magnesium zinc cadmium selenide MgZnCdSe3 (P21) by GGA-PBEsol -> D_calc 4.777 g cm⁻³, mean nearest-neighbor separation 2.494 Å, cell parameter a 7.208 Å, b 6.779 Å, lattice constant c 7.211 Å, ∠(a, c) of the conventional cell 120.0 degrees